DFT results

compound & method & d(Ti_ads–Si_surf), shortest [Å] & minimum Ti-Ti bond length between adsorbate and surface [Å] & longest titanium-carbon bond length in the adsorbate [Å] & longest intra-adsorbate C-C bond length [Å] \\
\hline
Ti(C$_6$H$_6$) on Si-terminated C54-TiSi$_2$(111) & rev-vdW-DF2 & 2.60 & 2.78 & 2.41 & 1.42 \\